Simulation summary

The initial uptake of RuO4 after the inhibitor butylphosphonic acid (100 Pa; a full layer wherever it stays) on bare Ru(0001) versus methylated amorphous SiO2 (a model of SiOCH), with 2.8 Si-CH3 and 1.4 OH per nm² (precursor pressure of 10 Pa) was studied in transition-state theory on optB88-vdW//r2SCAN+rVV10 (no better than guessing on published processes) (remark: r2SCAN+rVV10 missed its lab check on sticking probabilities; first steps on ideal surfaces, not a film's selectivity; one patch of a glass that a learned potential made; the limits are for a further step that takes 1 s or no time; the slab may have a lower form; this approach missed its lab check on selectivity; uptake on Ru(0001) may be too low; uptake on SiOCH may be too low), where its lower limit of log10 r_uptake(Ru(0001)) − log10 r_uptake(SiOCH) at 150 °C equals 1.8 and its log10(uptake rate on Ru(0001) / uptake rate on SiOCH) at 150 °C, upper limit equals 9.5.